Calculations on La2Mg5Cd3 in C222 with DFT-PBEsol (remark: doubtful: the cell and its end members may not have kept one structure) yield a mixing energy relative to LaCd4 and LaMg4 in the I4/mmm structure of -15.49 meV/atom.